Calculated properties

- orthorhombic GeSeS (I2_12_12_1, orthorhombic): PBE0 (remark: doubtful: it includes the strain energy of another functional's geometry) energy relative to the composition-weighted average of GeSe2 and GeS2 in their I-42d forms 6.198 meV atom⁻¹